{"formula": "HfGeO4 (hafnium germanate)", "sg": "Cmmm", "xc": "PBE", "computed band-gap energy [eV]": 1.61}